Simulation summary

- amorphous In-Ga mixed oxide with a molar In-to-Ga ratio of 3:1, O atom (bonded to 3 In; 3.08 Å from the defect) at interstitial H (charge -1; as H on metal; nearest metals In at 1.8 Å, In at 2.0 Å, Ga at 2.9 Å, In at 3.1 Å and In at 3.3 Å): HSE06 on r2SCAN geometries (remark: such values missed their lab check; a learned potential made the glass; usually not the lowest form at this charge) C_Q(¹⁷O) 5.52 MHz